Calculated properties

r2SCAN+rVV10 predicts that the reaction AsH2* → AsH* + H* (decomposition of an adsorbed fragment; the group's H moves to a surface Ge atom that is bonded to its site, and its As atom bonds to a surface Ge atom that is bonded to its site) at neighbouring atoms of two dimers in one row (Ge-AsH2 and Ge-H) on otherwise unpassivated Ge(001)-(2×1) (surface supercell of 2.56 nm²) has a d(H–Ge) at the TS (bond formed) of 1.63 Å, a d(As–Ge) at the TS (bond formed) of 2.78 Å, a R(As-H) in the transition-state geometry, bond broken of 2.05 Å and a lower bound on the TS imaginary frequency of 415 cm^-1.
HISS gives a Ga DB backed by three As atoms near the GaAs(110)/HfO2 interface (1.0 Å into the GaAs from interface 1, the upper (110) face of GaAs against HfO2, total charge 0, reaction: Ga• + H2O → Ga-OH + H) (remark: one path at one site in one model; the released atom ends up bonded, not free; may include a change elsewhere in the stack; not checked against measurements) a back-reaction barrier, Eb,rev of 1.26 eV.